First-principles data

r2SCAN+rVV10 run on Cs1 Ho1 S2 (R-3m) finished: nearest neighbours (Ho–S) = 2.75 Å, nearest neighbours (Cs–S) = 3.45 Å